Computed values

a mean-field microkinetic model on optB88-vdW//rev-vdW-DF2 (worse than guessing on published processes) predicts that two-step (AB) thermal ALD of Co on single-crystal Co(0001), A = Co(CH2CHCH2)(CO)3, B = HCHO (doses: 10 Pa for 2 s then 100 Pa for 10 s, with 5 s purges) (remark: this model missed its lab check; the model has no sink for the precursor's carbon, so any that stays limits growth; saturation is unsure, as dense layers rebuild the surface; no growth of Co, with solid C favoured; that may be false, as this functional puts deposition too far uphill) has a net Co atom uptake per ALD cycle at 100 °C of 0.12 atoms/nm². a mean-field microkinetic model on optB88-vdW//rev-vdW-DF2 (worse than guessing on published processes) predicts that an AB-type thermal ALD process for CoSi2 on Si-terminated CoSi2(111) (A = Co(iPr-amd)2, B = SiH3CH3) (doses: 10 Pa for 2 s then 100 Pa for 10 s, with 5 s purges, iPr-amd: N,N'-diisopropylacetamidinate) (remark: this model missed its lab check; growth from the precursor alone may be false; the precursor already loosens a ligand as it lands; the model has no sink for the precursor's carbon, so any that stays limits growth; saturation is unsure, as dense layers rebuild the surface; no growth of CoSi2, with solid Si3N4 favoured; that may be false, as this functional puts deposition too far uphill; not yet steady; a gap in growth may be false, as a full layer can jam in the model) has a net Co atom uptake per ALD cycle at 400 °C of 0.042 atoms/nm² and a net Si atom uptake per ALD cycle at 400 °C of 0.083 atoms/nm².